With rev-vdW-DF2, we obtain for the SiH3Cl adsorption complex on clean Ir(111) (coverage 0.98 per nm², reacted: split into SiCl (on Ir) and 3 × H (on Ir), 3 Si-H bonds opened) a shortest bond from adsorbate Si to surface Ir of 2.29 Å.